DFT results

amorphous SiO2 surface carrying 4.1 × 10¹⁴ OH/cm², band of the umbrella of CH3 bonded to C (one mode per cell) at the reacting site before the step O-H* + O-Si(nPr)Cl2* → (O)2Si(nPr)Cl* + HCl (earlier: Si(nPr)Cl3 binds at O-H and loses Cl as HCl), 1.5 nm² cell | DFT-PBEsol (remark: such values missed their lab check in r2SCAN+rVV10; one small patch, and a learned potential made the glass) | harmonic wavenumber: 1339 cm-1
hydroxylated monoclinic HfO2(-111), with 2.3 terminal OH and 2.3 bridging OH per nm², band of the bend of OH bonded to two Hf (the 2nd highest in wavenumber of 4 such; one mode per cell) at the reacting site after the step O-H* + Si(nPr)Cl3 → O-Si(nPr)Cl2* + HCl, 1.3 nm² cell | rev-vdW-DF2 (remark: such values missed their lab check in r2SCAN+rVV10; the product may have lower forms) | harmonic wavenumber: 993 cm-1
Si(100)-(2×1) with the dangling bond of each dimer atom saturated by H, band of the antisymmetric C-H stretch of CH3 bonded to O (6 modes per cell) at the reacting site after the step Si-H* + Hf(OMe)4 → Si-Hf(OMe)3* + MeOH, 1.2 nm² cell | r2SCAN+rVV10 (remark: the product may have lower forms) | harmonic wavenumber (intensity-weighted mean): 3057 cm-1 | anharmonic wavenumber (Morse estimate): 2923 cm-1 | harmonic wavenumber with D in place of H: 2268 cm-1
bare GaN(10-10) surface with no adsorbates, band of the umbrella of CH3 bonded to N (mixed with the antisymmetric deformation of CH3 bonded to N; 7 modes per cell) at the reacting site after the step Hf(NMe2)4 → Hf(NMe2)3* + NMe2*, 1.0 nm² cell | rev-vdW-DF2 (remark: the product may have lower forms) | harmonic wavenumber (intensity-weighted mean): 1388 cm-1
Ru(0001), with a quarter layer of O in hcp hollows (2×2), band of the umbrella of CH3 bonded to three Ru (one mode per cell) at the reacting site after the step AlMe3 → AlMe2* + Me*, 1.0 nm² cell | DFT-PBEsol (remark: such values missed their lab check in r2SCAN+rVV10; the product may have lower forms) | harmonic wavenumber: 1242 cm-1